{"compound": "ScSI", "space_group": "Pmmn, #59", "method": "vdW-DF-cx", "lattice constant a [Å]": 3.867, "lattice constant b [Å]": 5.060, "lattice constant c [Å]": 8.837}